formula  symmetry  method  remark  E_form [eV atom⁻¹]
Na2ZnGeO4  C2221, orthorhombic  PBE+D3  doubtful: it relaxed to a cell whose proportions differ from the given one's by over 8%  -1.77